DFT results

4-atom iron nucleus on the surface of monolayer WSe2, minimum-energy configuration found, non-reacted with the surface / rev-vdW-DF2 (remark: the same calculation in r2SCAN+rVV10 missed its lab check; rests on an intact structure that is metastable against reacting with the surface) / energy required to break up into separate 2- and 2-atom clusters on the surface 2.94 eV
silicon nitride wet-etch step in which aqueous HF with acetic acid breaks the Si-N bond of the model cluster Si(NH2)3-N(SiH3)2, extra explicit H2O: 3, etchant: 1 mol/L, preassociated, mechanism: associative / r2SCAN-D4/SMD//B3LYP-D4 (remark: this method missed its lab check; probably overstates the barrier, as another protonated group would leave first; another path, with a much lower barrier, may be taken instead; ωB97M-V's Si-N barriers are far below those from measured etch rates) / maximum Gibbs energy rise from the reactants or any on- or off-path minimum to a later transition state at 25 °C 83.1 kJ mol⁻¹ / base-10 logarithm of the per-bond Eyring rate in s⁻¹ at 25 °C and a pre-associated etchant concentration of 1 mol L⁻¹ -1.8
Si(100)-(2×1) slab fully H-capped at the dimers, one H per dimer atom, etch step H(g) → H (on the site's own Si), with the surface's Ge-Si (the named bond) parted (the first reaction of H• near the Si-Ge back bond of (*Ge)(*Si)(*SiH)SiH; Ge in place of one of the site's Si neighbours), 1.18 nm² surface cell / RPBE//r2SCAN+rVV10 (remark: not checked against measurements) / energy change from the separated reactants to the product -1.03 eV
wurtzite AlN doped with 45.8% Sc on the cation sites, stress-free, Al26Sc22N48 SQS supercell, one configuration, monodomain / PBEsol / piezoelectric stress constant e31 -0.95 C/m2 / piezoelectric stress constant e15 -0.15 C/m2 / effective piezoelectric stress coefficient e31,f of a clamped film -6.18 C/m2
SiO2 on (001) silicon (model 2), Si dangling bond (backed by three Si, a centre of the Pb family) near the interface, 1.2 Å into the Si from interface 2, total charge 0, reaction: Si-H + H2O → Si-OH + H2 / r2SCAN (remark: one path at one site in one model; a route with other bond changes is lower; not checked against measurements) / E_TS − [E(neutral passivated site) + E(H2O, gas)] 2.16 eV
amorphous InZnO_x (In/Zn = 2/1), Zn atom (bonded to 5 O; to 4 O without the defect; 2.00 Å from the defect) at an O vacancy (charge +2; the missing O was bonded to 1 In and 3 Zn; nearest metals Zn at 2.0 Å, Zn at 2.0 Å, Zn at 2.3 Å, In at 2.7 Å and In at 3.3 Å) / HSE06 on r2SCAN geometries (remark: such values missed their lab check; a learned potential made the glass) / ⁶⁷Zn quadrupolar coupling constant C_Q -15.6 MHz
amorphous 4:2:3 indium-gallium-zinc oxide, In atom (bonded to 6 O at 2.13 to 2.53 Å), undefected host, quenched structure no. 3 / r2SCAN with semicore states (remark: such values missed their lab check, which had only other elements; a learned potential made the glass) / ¹¹⁵In nuclear quadrupole coupling constant (C_Q) -200 MHz
methylated amorphous SiO2 (a model of SiOCH), with 2.8 Si-CH3 and 1.4 OH per nm², reaction O-H* + SiMe3(NEt2) → O-SiMe3* + HNEt2 (SiMe3(NEt2) = (diethylamino)trimethylsilane), 1.45 nm² cell / r2SCAN+rVV10 (remark: not checked against measurements; one patch of a glass that a learned potential made; the slab may have a lower form) / reaction energy to the adsorbed products, relative to the separated reactants -1.47 eV / energy of the separated products relative to the separated reactants -1.04 eV / gaseous product desorption energy 0.43 eV